DFT results

compound & space group & method & remark & mixing energy relative to HfP2O6F2 and HfP2O6Cl2 in the P-3m1 structure [meV atom⁻¹] \\
\hline
HfP2O6ClF & P3m1 & HSE12s & doubtful: it includes the strain energy of another functional's geometry & -15.70 \\